Computed values

Calculations on SiSe2 (P41212, no. 92) with PET-OMAD-S (machine-learned potential) yield a Voigt–Reuss–Hill shear modulus of 16.14 GPa, an isotropic Young's modulus in the Voigt–Reuss–Hill (VRH) scheme of 37.20 GPa, an elastic tensor component C11 of 52.06 GPa, an elastic tensor component C12 of 3.55 GPa, an elastic tensor component C13 of 9.64 GPa and an elastic tensor component C33 of 21.23 GPa. With DFT-PBEsol, we obtain for HfSiC2 (P-4m2, no. 115) a Voigt–Reuss–Hill shear modulus of 37.65 GPa, an isotropic Young's modulus in the Voigt–Reuss–Hill (VRH) scheme of 105.4 GPa, an elastic tensor component C11 of 322.5 GPa, an elastic tensor component C12 of 64.04 GPa, an elastic tensor component C13 of 133.5 GPa and an elastic tensor component C33 of 278.5 GPa. Calculations on galena (PbS) with DFT-PBEsol yield a Voigt–Reuss–Hill shear modulus of 33.22 GPa, an isotropic Young's modulus in the Voigt–Reuss–Hill (VRH) scheme of 84.22 GPa, an elastic tensor component C11 of 149.4 GPa, an elastic tensor component C12 of 15.95 GPa and an elastic tensor component C44 of 19.97 GPa. Experimentally, it has a shear modulus of 33 GPa (cubic, 293 K, polycrystal average from single-crystal data), a Young's modulus of 84 GPa (cubic, polycrystal, 293 K, isotropic average from single-crystal data), a C11 of 127 GPa (galena, single crystal, 298 K), a C12 of 29.8 GPa (cubic) and a C44 of 25 GPa (single crystal). With PET-OMAD-S (machine-learned potential), we obtain for ScPb3S4 (Pm-3m, no. 221) a Voigt–Reuss–Hill shear modulus of 25.23 GPa, an isotropic Young's modulus in the Voigt–Reuss–Hill (VRH) scheme of 66.79 GPa, a highest zone-center phonon frequency of the computed cell of 185.2 1/cm, a ν (Hill average) of 0.324, a v_L (polycrystal) of 3.730 km s⁻¹ and a polycrystalline shear wave velocity of 1.904 km s⁻¹.